DFT results

aqueous SiH2-SiH2 in the ring SiH2(SiH2)5, before any attack on the bond shown by the dash | B3LYP-D4/C-PCM | silicon–silicon separation along the bond to the leaving group 2.348 angstrom
second intermediate in the aqueous cleavage of the Si-Si bond of SiH(SiH3)2-SiH3 (a cluster model of silicon) by NH2O⁻, 3 further explicit waters, etchant at 1 mol/L, associative path; at this point: with the bond broken and a new group on the center | B3LYP-D4/C-PCM | silicon–silicon separation along the bond to the leaving group 3.589 angstrom | interatomic distance between Si and O in the new bond 1.709 angstrom | angle subtended at the central atom by the added group and the leaving group 163 °
first transition state in the aqueous cleavage of the Si-Si bond of Si(OH)3-SiH3 (a cluster model of silicon) by F⁻, 6 further explicit waters, etchant at 1 mol/L, associative path; at this point: Si-F forms | B3LYP-D4/C-PCM | silicon–silicon separation along the bond to the leaving group 2.334 angstrom | imaginary frequency magnitude 106 cm-1 | forming Si–F bond distance 2.177 angstrom | entering group–reaction centre–leaving group angle 77 °
first intermediate in the aqueous cleavage of the Si-Si bond of Si(SiH3)(OH)2-SiH3 (a cluster model of silicon) by F⁻ with NH4⁺, 3 further explicit waters, etchant at 1 mol/L, its parts already together, associative path; at this point: adduct | B3LYP-D4/C-PCM | silicon–silicon separation along the bond to the leaving group 2.359 angstrom | interatomic distance between Si and F in the new bond 1.817 angstrom | angle subtended at the central atom by the added group and the leaving group 87 °
second transition state in the aqueous oxidation of the Si-Si bond of SiH(OH)-SiH2 in the ring SiH(OH)(SiH2)4 (a cluster model of amorphous silicon) by peracetic acid, 3 further explicit waters, etchant at 1 mol/L, multistep oxidation; at this point: Si-O forms, Si-Si breaks and O-O breaks | B3LYP-D4/C-PCM | silicon–silicon separation along the bond to the leaving group 2.426 angstrom | imaginary frequency magnitude 374 cm-1
third transition state in the aqueous cleavage of the Si-Si bond of SiH(OH)-Si on an edge of a ten-atom cage cut from silicon and capped with H, as on a (100) face (a cluster model of silicon) by F⁻, 3 further explicit waters, etchant at 1 mol/L, associative path; at this point: H transfer | B3LYP-D4/C-PCM | silicon–silicon separation along the bond to the leaving group 4.169 angstrom | imaginary frequency magnitude 1067 cm-1
Si(SiH₃)₂(OH)-SiH₃ in water, before the bond indicated by the dash is attacked | B3LYP-D4/C-PCM | silicon–silicon separation along the bond to the leaving group 2.355 angstrom
intermediate in the aqueous cleavage of the Si-Si bond of SiH2(OH)-Si(SiH3)(GeH3)2 (a cluster model of SiGe) by OH⁻, 3 further explicit waters, etchant at 1 mol/L, direct path with no adduct; at this point: with the bond broken and a new group on the center | B3LYP-D4/C-PCM | silicon–silicon separation along the bond to the leaving group 4.141 angstrom
the first transition state in the aqueous cleavage of the Si-Si bond of Si(OH)-Si under the dimer of a nine-atom cage cut from Si(100) and capped with H (a cluster model of silicon) by HF2⁻, 3 further explicit waters, etchant at 1 mol/L, associative path; at this point: Si-F forms and 2 H transfers | B3LYP-D4/C-PCM | silicon–silicon separation along the bond to the leaving group 2.356 angstrom | imaginary frequency magnitude 130 cm-1 | forming Si–F bond distance 2.163 angstrom | entering group–reaction centre–leaving group angle 82 °
third transition state in the aqueous cleavage of the Si-Si bond of SiH(OSiH3)(SiH3)-SiH3 (a cluster model of silicon's native oxide) by OH⁻, 3 further explicit waters, etchant at 1 mol/L, associative path; at this point: H transfer | B3LYP-D4/C-PCM | silicon–silicon separation along the bond to the leaving group 3.980 angstrom | imaginary frequency magnitude 1029 cm-1
the fifth intermediate in the aqueous cleavage of the Si-Si bond of Si(NH2)3-SiH3 (a cluster model of silicon-rich nitride) by HF, 3 further explicit waters, etchant at 1 mol/L, associative path; at this point: with the bond broken and a new group on the center | B3LYP-D4/C-PCM | silicon–silicon separation along the bond to the leaving group 4.511 angstrom
second transition state in the aqueous cleavage of the Si-Si bond of Si(OH)3-SiH3 (a cluster model of silicon) by water, 2 further explicit waters, in pure water, associative path; at this point: H transfer | B3LYP-D4/C-PCM | silicon–silicon separation along the bond to the leaving group 2.367 angstrom | imaginary frequency magnitude 443 cm-1